Calculated properties

Q: What does r²SCAN give for a neutral vacant O site (next to 4 Ga) in tetragonal Ga5ZnO8 [I-4m2, #119] (28-atom supercell, referenced to the pure elements)?
A: The E_form is 4.13 eV.

Task: estimate the r²SCAN+rVV10 result for a substitutional Cu impurity at the Ni site in monoclinic NiC2O4 [P21/c, #14] (1 out of 4) (remark: not the ground state; doubtful).
Answer: calculated largest gap near EF 0.886 eV and calculated electronic gap between occupied and empty levels 0.854 eV

Task: estimate the r²SCAN result for the neutral H interstitial in triclinic Al4Zn4Ag3 [P-1, #2] (33-atom supercell, referenced to the pure elements).
Answer: E_form 0.66 eV

Q: What does HISS give for the monoclinic AlWO4(001) surface [P21/c, #14] (10.0 Å thick) (remark: doubtful)?
A: The calculated minimum vertical band gap is 0.307 eV.